[DFT (r2SCAN)] W2Ir2PO9 in Pm, #6, middle pair: density of states within about 0.4 eV of the Fermi energy = 0.274 states/eV per atom
[DFT (PBEsol)] PdAu in C2/m: density of states within about 0.4 eV of the Fermi energy = 0.968 states/eV per atom
[DFT (PBEsol)] PdTeSe in P21/m, #11: density of states within about 0.4 eV of the Fermi energy = 0.461 states/eV per atom
[hybrid DFT (HSE06)] BaCuBi intermetallic in P-6m2, #187, neutral bismuth on the copper site, 24-atom cell: density of states within about 0.4 eV of the Fermi energy = 0.216 states/eV per atom
[hybrid DFT (HSE06)] MgAg3ZnGa intermetallic in P21/m, #11: density of states within about 0.4 eV of the Fermi energy = 0.241 states/eV per atom
[DFT (LDA)] strontium manganese rhodium antimonide (Sr2MnRh4Sb3) in P-4m2, #115 (remark: not the ground state): density of states within about 0.4 eV of the Fermi energy = 0.704 states/eV per atom, spin polarisation near the Fermi level = -3.34 %, largest atomic spin magnetic moment = 3.751 μ_B
[OFR2] Ti6Ta2Si5Ge3 in Pm, #6: density of states within about 0.4 eV of the Fermi energy = 0.574 states/eV per atom
[DFT (r2SCAN)] barium lanthanum rhodium oxide (Ba2LaRhO6) in Fm-3m, #225, sulfur on the oxygen site, 1 in 18: density of states within about 0.4 eV of the Fermi energy = 0.254 states/eV per atom, spin polarisation near the Fermi level = -86.12 %, net spin magnetisation per cell = 6 μ_B, largest atomic spin magnetic moment = 1.044 μ_B